Calculated properties

Q: What does PBEsol give for delafossite ScCuO2 (R-3m) (remark: doubtful)?
A: The harmonic mean of the directional hole effective masses is 0.900 mₑ.

Q: What does PBEsol give for Re₂GaC (P6₃/mmc) (at 2.5 gigapascals)?
A: The DOS near E_F (about ±0.2 eV) is 0.793 states/eV per atom.